DFT-r2SCAN run on rhombohedral Nb2AuC (R3m, No. 160) finished: reflectance at 450 nm = 48 %, reflectance at 550 nm = 49 %, reflectance at 633 nm = 54 %, reflectance at 650 nm = 54 %
DFT-r2SCAN run on V4GaAsN2 (P-6m2) finished: fractional change in magnetic moment per fractional change in volume = 6.13, inverse volume compressibility = 151 GPa
r2SCAN shifted to the HSE06 gap run on monoclinic CaWO4 (calcium wolframate) (P2/c, No. 13) finished: RI at 589 nm (along b) = 2.04, refractive index at 6° from [001] at a wavelength of 589 nm = 2.05, refractive index at 589 nm nearly normal to the bc plane = 2.16; vs expt.: CaWO4 (scheelite, I41/a): refractive index 1.92 (at 589 nm, in the basal plane)
DFT-r2SCAN run on tetragonal Ni9Ge4B2 (I-42m, No. 121) finished: ε2^inter(0.5 eV) = 56, ε2^inter(0.75 eV) = 41, ε2^inter(1 eV) = 36, ε2^inter(1.25 eV) = 32, ε2^inter(1.5 eV) = 27, ε2^inter(2 eV) = 20
DFT-r2SCAN run on tetragonal BaAg2O2 (I41/amd, No. 141) finished: E_f = -1.28 eV/atom
DFT-r2SCAN run on monoclinic La2CrN3 (C2/c, No. 15) finished: volume = 15.2 A^3/atom
DFT-r2SCAN run on monoclinic Y6As3TeS2 (C2/m, No. 12) finished: average partial charge on yttrium by Bader partitioning = 1.77 e, average partial charge on arsenic by Bader partitioning = -1.97 e, average partial charge on tellurium by Bader partitioning = -1.46 e, average partial charge on sulfur by Bader partitioning = -1.62 e
DFT-r2SCAN run on tetragonal NiIr3 (I4/mmm, No. 139) finished: average interband ε₂ between 800 and 2500 nm = 81
DFT-r2SCAN run on orthorhombic Hf3Ge2P (Immm, No. 71) finished: average partial charge on hafnium by Bader partitioning = 1.69 e, average partial charge on germanium by Bader partitioning = -1.64 e, average partial charge on phosphorus by Bader partitioning = -1.79 e
DFT-r2SCAN run on La6Cu2Sn7 (C2/m) finished: stiffness matrix element C46 = -11.6 GPa
DFT-r2SCAN run on tetragonal LaPdCuGe2 (P4/nmm, No. 129) finished: ε2^inter(0.5 eV) = 58, ε2^inter(0.75 eV) = 31, ε2^inter(1 eV) = 24, ε2^inter(1.25 eV) = 16, ε2^inter(1.5 eV) = 13, ε2^inter(2 eV) = 14
r2SCAN+U run on BaCu(SeO4)2 (P-1) finished: absolute difference between majority- and minority-spin VBM energies = 0.25 eV, absolute difference between majority- and minority-spin CBM energies = 1.43 eV
DFT-r2SCAN run on orthorhombic NbRuPd (Cmcm, No. 63) finished: density of states at the Fermi energy = 0.71 per eV per atom
DFT-r2SCAN run on Rb2Y2NpO6 (C2/m), 237Np Mössbauer spectrum finished: Np Mössbauer isomer shift with respect to NpAl2 = -7 mm/s
DFT-r2SCAN run on tetragonal YCu2Zn2 (I4/mmm, No. 139) finished: abs. cross section per particle volume (small sphere in water, 400–700 nm) = 31 μm²/μm³, abs. cross section per particle volume (small sphere in water, 700–1350 nm) = 2.2 μm²/μm³
DFT-r2SCAN run on orthorhombic MoCoP2 (Pnma, No. 62) finished: reflectance at 450 nm = 47 %, reflectance at 550 nm = 47 %, reflectance at 633 nm = 48 %, reflectance at 650 nm = 48 %
DFT-r2SCAN run on orthorhombic Sr2MgZrS5 (Cmc21, No. 36) finished: effective mass of holes in the c direction = 0.50 mₑ, mh* along a = 1.6 mₑ, hole effective mass along the b axis = 1.9 mₑ
r2SCAN+rVV10 run on C8H12IN3 (P-1) finished: electron effective mass along an axis tilted 11 degrees from [1−11] = 3.0 mₑ, electron effective mass along an axis tilted 15 degrees from [11−1] = 6.2 mₑ, electron effective mass along an axis tilted 21 degrees from [011] = 38 mₑ
DFT-r2SCAN run on cubic Rb2MnH6 (Fm-3m, No. 225) finished: conduction-band density-of-states effective mass = 18 mₑ, Nc at 300 K = 1.9e+21 per cm³, ΔE to next CB (same spin) = 0.00 eV, mh = 11 mₑ, mdh* = 25 mₑ, effective density of states in the valence band at 300 K = 3.2e+21 per cm³
DFT-r2SCAN run on monoclinic Y6Co2Ir (C2/m, No. 12) finished: number of interstitial electrons per formula unit = 0.32
r2SCAN shifted to the HSE06 gap run on monoclinic Na3Mg2IrO6 (C2/m, No. 12) finished: optical absorption edge at 10 μm⁻¹ (direct transitions only) = 1.59 eV, ideal solar cell efficiency for a 0.5 μm thick absorber with direct absorption only = 28.2 %
DFT-r2SCAN run on tetragonal VPt12In3 (P4/mmm, No. 123) finished: plasma energy = 3.33 eV, rms Fermi velocity ⟨v_F²⟩^(1/2) = 3.02 ×10⁵ m/s, product of electrical resistivity ρ and carrier mean free path λ = 14.6 ×10⁻¹⁶ Ω m², ħω_p,min = 2.62 eV, maximum plasma frequency = 3.63 eV, ρλ along the most favorable axis = 12.4 ×10⁻¹⁶ Ω m²
DFT-HSE06 run on Np(IO3)4 (P42/n) finished: calculated electronic band gap = 3.71 eV
r2SCAN+rVV10 shifted to the HSE06 gap run on orthorhombic K2PdBrCl3 (Amm2, No. 38) finished: refractive index for 589 nm light polarised parallel to the a-axis = 1.64, RI at 589 nm (along b) = 1.88, nc(589 nm) = 1.93